DFT results

the gas-phase reaction MoO2Cl2(py) → MoO2Cl2 + pyridine (py: pyridine) was studied in r2SCAN-D4//PBE0-D3(BJ) (remark: this method missed its lab check), where its DH_298 (bond dissociation enthalpy) equals 75.3 kJ/mol.

Within transition-state theory on optB88-vdW//r2SCAN+rVV10, the reaction MoCl5 → MoCl4* + Cl* at a full inhibitor layer of pivalic acid (bound by tBuCOOH → C5H9O* + O* + ½ H2; 2.6 per nm²), less one molecule per cell, on Mo (110), bare (in-plane cell area 1.54 nm², pressure of the gas 10 Pa) (remark: not checked against measurements; an upper limit; with estimated vibrations) is found to have a log10 of the reaction probability per surface collision at 400 °C of 0.0.

Within r2SCAN+rVV10, polar orthorhombic ZrO2 doped with 6.25% La (cation-site basis) with both compensating (1.56%) and uncompensated (1.56%) vacancies on the O sites (stress-free, Zr30La2O62 SQS supercell, one configuration) is found to have a crystal volume per cation-sublattice site of 34.44 Å^3 and a d_polar, anion average, referenced to fluorite sites of 0.275 Å.

Within CCSD(T)//ωB97X-D3(BJ), ion-pair production in the gas phase (e + IrH(PF3) → Ir(PF3)⁺ + H⁻ + e) (remark: not checked against measurements; includes a large, rough spin-orbit shift) is found to have a 0 K thermochemical limit for the reaction of 10.51 eV.